Computed values

FeSb$_{2}$Se$_{4}$ (C2/m) by r2SCAN+rVV10 → max. atomic moment 3.38 μB, J$_{s}$ 0.00 T, lowest energy among non-FM spin configurations, referenced to FM -31 meV per magnetic atom
intermetallic Sc$_{2}$Ru$_{3}$RhAl$_{4}$ (Amm2), (0 0 1) surface plane by RPBE (remark: on the second side of (001), next to Al and Ru) → activation barrier E$_{a}$ for dissociating gaseous H$_{2}$ on the surface, calculated with the RPBE functional 0.87 eV, DFT-RPBE transition state energy for dissociative chemisorption of H$_{2}$ 0.87 eV, RPBE energy of H$_{2}$ fragments coadsorbed on neighboring sites -0.17 eV
intermetallic LiAu$_{2}$ (Cmcm) by r2SCAN meta-GGA → ΔE$_{f}$ -0.4 eV/atom
MnHg$_{8}$P$_{14}$S (Cm) by r2SCAN+rVV10 → shear modulus of elasticity 16 GPa, modulus of elasticity in tension 41 GPa
intermetallic NiPtAl$_{2}$ (P4/mmm) by r2SCAN meta-GGA → atomic volume 13 Å^3/atom
calcium nickel silicide (Ca$_{2}$NiSi$_{2}$) (C2/m) by r2SCAN meta-GGA → ΔE$_{f}$ -0.6 eV/atom
cesium copper tantalum sulfide (CsCu$_{2}$TaS$_{4}$) (Ama2) by r2SCAN+rVV10 → ΔE$_{f}$ -1.0 eV/atom
chalcopyrite BeSnP$_{2}$, (2 1 3) surface plane by r2SCAN meta-GGA (remark: may be polar) → surface energy γ 1.1 J m⁻²
tantalum molybdenum oxide (TaMoO$_{4}$) (P$\bar{1}$) by HSE06 hybrid DFT → computed VBM–CBM gap 2.5 eV
CoS (F-43m) by r2SCAN+rVV10 → magnetization M 0.0 μB/atom
BaSrBiScO$_{6}$ (R3) by r2SCAN meta-GGA → magnetization M 0.0 μB/atom
NaBaHfSbO6 (P42/mmc), (101) surface by r2SCAN meta-GGA → WF 5.0 eV